GGA-PBEsol predicts that double perovskite Ba2CaO6Os (remark: doubtful) has a shortest distance from Os to its first shell of neighbours of 1.925 Å and a longest distance from Os to its first shell of neighbours of 1.925 Å.